Calculations on GeBiSbTe4 [I-4m2, no. 119] with WC yield a formation energy per atom of -0.01 eV atom⁻¹. With GGA-PBEsol, we obtain for Mn2IrCo [C2/m, no. 12] (at 5 GPa) (remark: not the ground state) a V/N of 11.2 Å³ per atom. Calculations on W7Nb [P-4m2] with GFN1-xTB (tight binding) yield a V/N of 17.4 Å³ per atom. Calculations on Cs2LiInI6 [P4/mmm, no. 123] with MACE-MPA-0 (machine-learned potential) yield a stiffness matrix element C44 of 3.45 GPa. Calculations on LuGaO3 [P6_3/mmc, no. 194] (-0.5% biaxial strain in the (0001) plane) with TPSS (remark: doubtful) yield a V/N of 11.9 Å³ per atom. With r²SCAN, we obtain for SrAl2ZrO6 [P4/mmm, no. 123] (at 4 GPa) an electron effective mass m* of 0.64 mₑ. Calculations on AsPO5 [Cc] with PBE+D3(BJ) yield a computed energy band gap of 2.81 eV. Calculations on LiC12 [P6/mmm] (+2.4% uniaxial strain along [1-100]) with vdW-DF-C09 yield an electronic density of states near the Fermi level (within about 0.4 eV) of 0.129 states/eV per atom.